{"compound": "β-gallium oxide", "system": "Li_Ga–Sn_Ga pair, charge +1, spin 1, on the Ga site with 4 O at a mean 1.84 Å and the Ga site with 6 O at a mean 2.00 Å, about Cs symmetry, nucleus: Ga with 6 O at 1.93 to 2.07 Å, 2.01 Å from the atom with the most spin, mean of 2 alike", "method": "PBEsol on HSE06 geometries", "e²qQ/h for ⁶⁹Ga [MHz]": 10.9, "net spin within the atom's Voronoi cell [electrons]": -0.005}